1. ruthenium ditelluride (space group No. 205), missing Ru atom: r²SCAN with HSE06 band edges (remark: further charges may be stable) number of singly occupied orbitals in the +2 charge state 2
2. 2H-molybdenum disulphide (space group No. 194), missing Mo atom: r²SCAN+rVV10 with HSE06 band edges ε(−2/−3) − Ev 1.45 eV, Ec − ε(−2/−3) 0.02 eV
3. GdTa3O9 (space group P21/m), (10-1) surface, ending in Gd over 2 O, from the bulk band edges: HSE06 E_vac − E_CBM 2.15 eV
4. Ba6As3P (space group P21/c), (001) surface, ending in half a plane of Ba2As2 over 2 Ba: r²SCAN+rVV10 shift of the outer As atoms toward the vacuum, relative to the slab midplane -0.60 Å, shift of the outer Ba atoms toward the vacuum, relative to the slab midplane 0.04 Å
5. lanarkite-type dilead molybdate(001) surface, top layer O, then Mo, from the bulk band edges: r²SCAN E_vac − E_CBM 4.24 eV
6. GaTa3C2 (space group No. 194), dilute Nb impurity: r²SCAN (remark: it replaces Ta) enthalpy of solution at saturation -0.02 eV, volume change 0.3 Å³ per solute atom
7. SnCd2SiP4 (space group No. 82), missing Si atom: r²SCAN with HSE06 band edges number of singly occupied orbitals in the +2 charge state 0.00, number of singly occupied orbitals in the +1 charge state 1, number of singly occupied orbitals in the 0 charge state 0.00, number of singly occupied orbitals in the -1 charge state 1, number of singly occupied orbitals in the -2 charge state 0.00
8. magnesium thioaluminate (space group No. 166), substitutional N on the S site, 6c site (0, 0, 0.12), most favorable growth conditions for this defect: r²SCAN+rVV10 with HSE06 band edges (remark: further charges may be stable) defect formation energy ΔHD,q (q = 0, EF = EV) 2.11 eV, defect formation energy ΔHD,q (q = -1, EF = EV) 2.71 eV